DFT results

1. In1 N4 Sc3 (I4/mmm), -2% uniaxial strain along [001]: HLE17 computed band gap 1.05 eV
2. Al3 C4 Nb3 Si2 (P-3m1): HSE06 hybrid DFT bulk modulus 187 GPa
3. Al3NPAs (Imm2), +1% uniaxial strain along [010]: r2SCAN meta-GGA lattice constant a 3.675 Å, lattice constant b 3.716 Å, lattice constant c 15.06 Å, density 3.244 g/cm³, mean distance to the nearest neighbour 2.185 Å, shortest distance from N to its first shell of neighbours 2.021 Å
4. As1 B2 Ga2 N2 Sb1 (Cm): HISS density of states within about 0.4 eV of the Fermi level 0.028 states/eV per atom, energy of mixing from GaBNSb and GaBNAs in the P3m1 structure 22.13 meV/atom
5. Al4 As1 B2 Sb5 (P3m1), +4.5% shear strain between [0001] and [1-100]: M06-HF computed band gap 4.75 eV
6. Hg2 Mg2 S5 Zn1 (R3m), -1.5% biaxial strain in the (11-20) plane: r2SCAN meta-GGA energy relative to the unstrained cell 3.085 meV/atom, mean in-plane stress, positive in tension -1.403 GPa
7. B1 Ga2 Ir3 (Pmm2): DFT (PBEsol) longitudinal speed of sound in a polycrystal 4.944 km/s, transverse speed of sound in a polycrystal 2.436 km/s, elastic Debye temperature 345.6 K
8. Ge1 S1 Sn1 Te1 (R3m), +1.6% biaxial strain in the (0001) plane: HSE06 hybrid DFT (remark: doubtful: the k-points may have missed a band edge, or a crossing of bands) computed smallest direct gap 0.392 eV
9. Al2 Ga2 P3 Sb1 (C2): GFN1-xTB (tight binding) volume 22.8 Å³ per atom
10. Ag2 Cd1 Te4 Zr1 (I-42m): HSE03 computed smallest direct gap 1.386 eV
11. Ga4 In1 Mg1 S8 (F-43m): r2SCAN meta-GGA lattice constant a 10.40 Å, density 3.986 g/cm³, mean distance to the nearest neighbour 2.455 Å, shortest distance from Ga to its first shell of neighbours 2.461 Å, longest distance from Ga to its first shell of neighbours 2.518 Å
12. Mg3BeTe4 (P-43m): HSE06 hybrid DFT (remark: doubtful: it includes the strain energy of another functional's geometry) energy of mixing from BeTe and MgTe in the F-43m structure 41.18 meV/atom
13. Cd2TiSe2S2 (Fmm2), on the lattice of Cd2SnSe2S2: PBEsol+DMFT computed band gap 1.40 eV
14. Lu1 O4 Ta1 (P2/c), +1.6% uniaxial strain along [010]: PET-MAD-S 1.6 (machine-learned potential) lowest optical phonon at the zone centre (negative if imaginary) 89.82 cm⁻¹
15. Al1 B1 Ga2 P4 (Amm2), -1.5% uniaxial strain along [010]: r2SCAN meta-GGA energy relative to the unstrained cell 2.319 meV/atom, uniaxial stress, positive in tension -2.758 GPa
16. Ba1 Ge1 P1 (P-6m2): HSE03 bulk modulus 44 GPa
17. MnAl (Pm-3m), +2% biaxial strain in the (111) plane, other dimensions held: HSE06 hybrid DFT computed band gap 0.00 eV
18. Bi2 Ge1 O5 (Cmc21), +0.75% biaxial strain in the (100) plane: vdW-DF-cx computed band gap 2.43 eV [experiment: Bi2 Ge1 O5 (orthorhombic, Cmc21): optical gap = 3.35 eV (powder, nanostructure, from absorption edge near 370 nm, nanosheet microflowers, UV-vis diffuse reflectance)]
19. RhPtAl2 (Pmmm): DFT (PBEsol) (remark: without LO-TO splitting) highest zone-center phonon frequency 394 cm⁻¹
20. Ba1 Hf3 Se8 Sr1 (Cm), on the lattice of BaSrHf3S8: DFT (PBEsol) (remark: without LO-TO splitting) highest zone-center phonon frequency 242 cm⁻¹
21. C4 Mo1 Ta2 W1 (P3m1): WC (remark: doubtful: it includes the strain energy of another functional's geometry) formation energy -0.22 eV per atom
22. As1 In1 S3 (C2/m), on the lattice of InSbS3: HSE06+D3(BJ) (remark: without LO-TO splitting) highest zone-center phonon frequency 354 cm⁻¹
23. C1 Ge2 Si3 (I-4m2): DFT (PBEsol) formation energy 0.27 eV per atom
24. C2 Ge3 Si5 (R3m): DFT (PBEsol) formation energy 0.34 eV per atom
25. C2 Ge5 Si3 (R3m): PET-OMAD-S (machine-learned potential) elastic constant C44 52.93 GPa, Poisson's ratio (Hill average) 0.253, Vickers hardness (empirical estimate) 8.563 GPa, longitudinal speed of sound in a polycrystal 6.167 km/s, transverse speed of sound in a polycrystal 3.545 km/s, elastic Debye temperature 452.8 K
26. Cu2 Hg1 S2 Se2 Sn1 (Fmm2): DFT (PBEsol) formation energy -0.29 eV per atom
27. RuPdNi2 (P4/mmm): r2SCAN meta-GGA (remark: doubtful: a missing or small moment may come from starting with too little spin, or none) formation energy 0.25 eV per atom
28. N2 W1 (Fd-3m): HSE06 hybrid DFT computed smallest direct gap 1.431 eV
29. La1 Mg6 Zr1 (P4/mmm): PET-OMat-S (machine-learned potential) volume 24.0 Å³ per atom
30. F6 Ir1 Pb1 (R-3): DFT (PBEsol) (remark: without LO-TO splitting) highest zone-center phonon frequency 593 cm⁻¹
31. Sr3Ag2PdZn3Ga3 (Cm): PET-MAD-S 1.6 (machine-learned potential) shear modulus (Hill average) 22.46 GPa, Young's modulus (Hill average) 58.53 GPa, highest zone-centre vibration of the computed cell 208.0 cm⁻¹, energy of mixing from SrPdZnGa and SrAgZnGa in the R3m structure 4.761 meV/atom, Poisson's ratio (Hill average) 0.303, longitudinal speed of sound in a polycrystal 3.679 km/s
32. N2 Nb1 Ti1 (Pmc21): r2SCAN meta-GGA formation energy -1.43 eV per atom